Calculated properties

magnesium nickel oxide MgNiO$_3$ (space group R$\bar{3}$, rhombohedral), (0001) face, thickness t = 18.0 Å by r²SCAN+rVV10 → electron affinity 6.53 eV
MgZn$_3$Cd$_2$S$_4$Se$_2$ (space group P1, triclinic) by SCAN0 → median energy of optical transitions 8.084 eV
SrAl$_2$Ge$_2$O$_8$ (space group P$\bar{3}$, trigonal), oxygen-site sulfur (2-fold site), site fraction 1/24 by r2SCAN meta-GGA → substitution energy E$_{sub}$ 3.83 eV
Ti-Pd compound TiPd (space group P4/mmm, tetragonal), palladium-site indium, site fraction 1/16 by r²SCAN+rVV10 → substitution energy E$_{sub}$ 0.78 eV
Ba$_3$CaW$_2$O$_6$F$_8$ (space group P1, triclinic) by r2SCAN meta-GGA (remark: doubtful: it includes the strain energy of another functional's geometry) → mixing enthalpy with respect to Cc Ba$_2$WO$_3$F$_4$ and Cc Ca$_2$WO$_3$F$_4$ 4.694 meV/atom
Zn$_5$S$_2$SeTe$_2$ (space group Cm, monoclinic) by r²SCAN+rVV10 → formation energy -0.75 eV per atom
magnesium zinc oxide Mg$_2$ZnO$_3$ (space group Cmmm, orthorhombic) by DD-PBE0 → calculated largest gap near E$_F$ 5.062 eV, calculated occupied-unoccupied gap 5.062 eV
W-Ru-Ir-Pt compound W$_2$Ru$_4$IrPt (space group Amm2, orthorhombic) by r2SCAN meta-GGA → volume per atom 14.2 Å³/atom
CdZnHg$_2$STe$_3$ (space group Amm2, orthorhombic) by HSE06 hybrid DFT → hole conductivity effective mass (directional harmonic mean) 0.148 mₑ, mixing enthalpy with respect to Amm2 CdHg$_3$STe$_3$ and Amm2 CdZn$_3$STe$_3$ -0.545 meV/atom
HgZn7S4Te4 (space group P3m1), neutral Zn vacancy (site 4 of 7), 48-atom cell by PBEsol+D3(BJ) (remark: doubtful) → M$_{tot}$ per cell 0.108 Bohr magnetons, maximum local spin moment 0.014 Bohr magnetons
Cs$_5$F$_4$Cl (space group C2/m, monoclinic) by HSE06 hybrid DFT → formation energy -2.55 eV per atom
Ca-In compound Ca$_2$In$_3$ (space group Fdd2, orthorhombic), (100) face, thickness t = 5.4 Å by MS-PBEl → calculated band gap E$_g$ 0.00 eV
Y-Fe-Ag compound Y$_3$FeAg (space group P2$_1$/m, monoclinic), (010) face, thickness t = 7.6 Å by SG4 → average DOS within approximately ±0.2 eV of the Fermi level 1.153 states/eV per atom
nickel copper germanide Ni$_2$CuGe$_4$ (space group R$\bar{3}$m, rhombohedral), (0001) face, thickness t = 16.2 Å by BEEF-vdW → electron work function 4.56 eV
Nb4W3 (space group R-3m) by r²SCAN+SOC → volume per atom 16.9 Å³/atom
W-Pt-Zn compound WPt$_5$Zn$_4$ (space group P4/mmm, tetragonal), (101) face, thickness t = 8.3 Å by HSE06 hybrid DFT (remark: doubtful: it includes the strain energy of another functional's geometry) → γ$_{surf}$ 1.98 J/m²
mercury zinc selenide HgZnSe$_2$ (space group I$\bar{4}$2d, tetragonal) by N12-SX → calculated band gap E$_g$ 0.92 eV
YZr$_3$C$_2$S$_2$ (space group P3m1, trigonal), carbon-site phosphorus (next to 6 Zr), site fraction 1/8 by SevenNet-0 (machine-learned potential) → substitution energy E$_{sub}$ -0.58 eV
Ti-Ta-Nb-Ru compound TiTaNbRu$_3$ (space group P4mm, tetragonal) by r2SCAN meta-GGA → average DOS within approximately ±0.4 eV of the Fermi level 0.681 states/eV per atom
CoFe (space group P-6m2), Mn substituting for Fe, 1 in 18 by r2SCAN meta-GGA → average DOS within approximately ±0.4 eV of the Fermi level 0.985 states/eV per atom, spin polarization around the Fermi energy -73.04 %, M$_{tot}$ per cell 81.59 Bohr magnetons, maximum local spin moment 3.319 Bohr magnetons
scandium palladium oxide Sc$_3$PdO (space group Cmcm, orthorhombic), (110) face, thickness t = 6.4 Å by HSE06 hybrid DFT (remark: doubtful: it includes the strain energy of another functional's geometry) → γ$_{surf}$ 1.37 J/m²
tantalum niobium tungsten carbide TaNb$_2$WC$_4$ (space group R3m, rhombohedral) by DFT (PBEsol) → wavenumber of the lowest-lying optical phonon at the Brillouin zone centre (negative if imaginary) 75.32 1/cm
Zr-Ag-Zn compound ZrAgZn$_2$ (space group Fm$\bar{3}$m, cubic), (110) face, thickness t = 4.5 Å by r2SCAN meta-GGA → γ$_{surf}$ 1.25 J/m²
Mg-Ru-Ni-Ga compound MgRuNiGa (space group F$\bar{4}$3m, cubic) by r2SCAN meta-GGA → volume per atom 13.2 Å³/atom